First-principles data

Compound & Space group & System & Functional & Theoretical E$_{g}$ [eV] \\
\hline
ordered Ga$_{0.25}$In$_{0.25}$Al$_{0.5}$N & #12 & uniaxial strain ∥ [001]: -1.5% & HSE06 & 3.47 \\